First-principles data

[r²SCAN] FePdPt2 (space group P4/mmm): magnetic moment = 1.04 μ_B/atom
[r²SCAN+U] tetragonal spinel MnV2O4 (space group I4_1/a): magnetic moment = 0.14 μ_B/atom [expt.: MnV2O4 (spinel, Fd-3m): saturation moment per atom 0.293 μB (4 K)]
[r²SCAN] KPuO4 (space group C2/c): magnetic moment = 0.00 μ_B/atom
[r²SCAN] Na2Cr3Te2Se4 (space group C2/m): magnetic moment = 0.75 μ_B/atom